DFT results

| compound | functional | work of separation [J/m²] | shortest distance across [Å] | interface dipole [eV] |
|---|---|---|---|---|
| BaTe(100) on RbDyO2(10-14), fit 2 | r2SCAN+rVV10 | 0.420 | 2.52 | 1.13 |